compound & space group & system & method & result \\
\hline
CaRh$_2$ZnSi & I4mm, tetragonal & at p = 5 GPa & PET-MAD-S 1.6 (machine-learned potential) & lowest ω$_{opt}$(Γ) (< 0 if imaginary) 137.0 cm⁻¹ \\
KCuCl2 & I-42d & +1.5% biaxial strain in the (001) plane & DFT (PBEsol) & lowest ω$_{opt}$(Γ) (< 0 if imaginary) 55.46 cm⁻¹; average high-frequency dielectric constant 3.486; zero-frequency electronic refractive index (directional average) 1.867 \\
CsNbS$_2$ & P$\bar{6}$m2, hexagonal & - & DFT (PBEsol) & lowest ω$_{opt}$(Γ) (< 0 if imaginary) 73.91 cm⁻¹ \\
ScZrN & P$\bar{6}$m2, hexagonal & under biaxial strain of -0.75% in the (11$\bar{2}$0) plane & DFT (PBEsol) & lowest ω$_{opt}$(Γ) (< 0 if imaginary) 45.96 cm⁻¹ \\